DFT-r2SCAN gives the (0001) surface of ScHf2Ge4VSe12 (P3) an adsorption energy of whole H2O in r2SCAN of -0.09 eV.